underdense amorphous InGaZnO$_4$ of density 4.75 g/cm³, Ga atom (with a share of the trapped electrons; neighbours O at 1.87, 1.88 and 1.89 Å; nearest metal In at 2.70 Å; 1.62 Å from the defect) at an O vacancy (charge 0; the missing O was bonded to 2 In and 1 Ga; nearest metals Ga at 1.6 Å, In at 1.8 Å, In at 2.4 Å, Ga at 3.4 Å and In at 3.6 Å)
functional: HSE06 on r²SCAN geometries
remark: such values missed their lab check; a learned potential made the glass
C_Q (e²qQ/h) of ⁷¹Ga: 10.4 MHz
η (EFG): 0.48